Simulation summary

Zn2ScAl3O8 [R-3m] / r2SCAN+D3(BJ)-ATM / minimum optical phonon frequency ω_min at the Γ point (imaginary modes negative): 173.5 1/cm / average high-frequency dielectric constant: 3.503 / n∞ (orientational average): 1.872 / Δn (ne − no): 0.069
LuInC3N6 [R3] / r2SCAN+SOC / mean atomic volume: 15 Å³/atom
Mg2AgInSe4 [I-42m], biaxially strained by -0.75% in the (100) plane / HSE / calculated minimum direct energy gap: 2.179 eV / strain energy per atom: 0.429 meV per atom / ⟨σ∥⟩ (tension positive): -0.339 GPa
AuSbTe [C2/c] / PET-OMat-S (machine-learned potential) / bulk modulus B: 34 GPa
Lu2AuZn [Pm], cell parameters taken from Y2AuZn / GGA-PBEsol / average DOS within approximately ±0.2 eV of the Fermi level: 0.661 states/eV per atom / Fermi velocity averaged over the Fermi surface: 3.549 10⁵ m/s / ħω_p (directional average): 3.607 eV / product of resistivity and electron mean free path, averaged over directions: 16.60 10⁻¹⁶ Ω m²
BaSrAuZn [R3m] / GGA-PBEsol (remark: without LO-TO splitting) / highest Γ-point phonon frequency: 161 1/cm
ScCoIr2B2 [Cccm], +1% biaxial strain in the (010) plane / GGA-PBEsol (remark: without LO-TO splitting) / highest Γ-point phonon frequency: 797 1/cm
HgZn4SeTe4 [Cm] / r²SCAN / ΔHf: -0.5 eV atom⁻¹